DFT results

orthorhombic Ni2CuIn5 (Imm2, #44); r²SCAN+rVV10; formation enthalpy: 0.0 eV per atom
triclinic C6H4F8N2O6 (P-1, #2); HSE06+D3(BJ); formation enthalpy: -0.8 eV per atom
rhombohedral K2Pb2AsP (R3m, #160); SevenNet-l3i5 (machine-learned potential); formation enthalpy: -0.4 eV per atom
CoPt3Ni4 (C2/m); GGA-PBEsol; formation enthalpy: 0.0 eV per atom
trigonal SrInAlF6 (P312, #149); GGA-PBEsol; formation enthalpy: -3.2 eV per atom
NbPdTe4 (Cm); r²SCAN+rVV10; formation enthalpy: -0.4 eV per atom
monoclinic HfZrSe6 (Pm, #6); rev-vdW-DF2; formation enthalpy: -1.1 eV per atom
Fe2Zn3Ge (P63/mmc); SevenNet-l3i5 (machine-learned potential); formation enthalpy: 0.2 eV per atom
Pd4Cu3Sn2 (C2/m); GGA-PBEsol; formation enthalpy: -0.4 eV per atom
MnIr2 (C2/m); AM05 (remark: not the ground state; doubtful: it includes the strain energy of another functional's geometry); formation enthalpy: -0.1 eV per atom
monoclinic LaY3Si4 (Cm, #8), Cm ordered phase, 44% dissimilar pairs; PET-OMAD-S (machine-learned potential); formation enthalpy: -0.8 eV per atom
trigonal Nb6C5N (P-31m, #162); GGA-PBEsol; formation enthalpy: -0.7 eV per atom
tetragonal Zn2PbSe4 (I-4, #82); GGA-PBEsol; formation enthalpy: -0.4 eV per atom
TiReSTe3 (P3m1); OFR2 (remark: doubtful: it includes the strain energy of another functional's geometry); formation enthalpy: -0.3 eV per atom
cubic CrCo2Sn (Fm-3m, #225); GGA-PBEsol; formation enthalpy: 0.0 eV per atom
orthorhombic Bi5As4Te (Immm, #71); rSCAN (remark: doubtful: it includes the strain energy of another functional's geometry); formation enthalpy: 0.0 eV per atom
Ru4Si3Ge3 (C222); DFT-LDA (remark: doubtful: it includes the strain energy of another functional's geometry); formation enthalpy: -0.5 eV per atom
Ca3Cd2AsP3 (Cm); DFT-LDA; formation enthalpy: -0.8 eV per atom
Pd4Ag5 (C2/m); PET-MAD-S 1.6 (machine-learned potential); formation enthalpy: 0.0 eV per atom
rhombohedral Ge2Se3 (R-3, #148); HSE (remark: doubtful: it includes the strain energy of another functional's geometry); formation enthalpy: 0.0 eV per atom
monoclinic HfTi2PdNi3Sb4 (Pm, #6); HSE; formation enthalpy: -0.6 eV per atom
rhombohedral Na2BrI (R-3m, #166); SevenNet-l3i5 (machine-learned potential); formation enthalpy: -1.5 eV per atom
orthorhombic TiMo2VTe8 (Pmm2, #25); r²SCAN+rVV10; formation enthalpy: -0.4 eV per atom
Ta3Co4Ge2Si2 (Immm); GGA-PBEsol; formation enthalpy: -0.6 eV per atom
VIrRhCo (Pmmm); r²SCAN+rVV10; formation enthalpy: -0.3 eV per atom
Pb2Hg2S3Te (Amm2); PET-MAD-S 1.6 (machine-learned potential); formation enthalpy: -0.3 eV per atom
tetragonal TlCuSe (P4/nmm, #129); r²SCAN+rVV10; formation enthalpy: -0.3 eV per atom; vs expt.: formation enthalpy -80.5 kJ/mol (298 K, EMF)
tetragonal NbNi2 (I4/mmm, #139); r²SCAN+rVV10; formation enthalpy: -0.2 eV per atom
trigonal Ga5AlAs4Sb2 (P3m1, #156); r²SCAN-L (remark: doubtful: it includes the strain energy of another functional's geometry); formation enthalpy: -0.3 eV per atom
Cd2Zn3S3Se2 (R3m); SevenNet-l3i5 (machine-learned potential); formation enthalpy: -0.7 eV per atom
hexagonal Nb3GaC2 (P6_3/mmc, #194); HSE; formation enthalpy: -0.7 eV per atom
monoclinic Li2HgSiSSe3 (Cm, #8); GGA-PBEsol; formation enthalpy: -0.8 eV per atom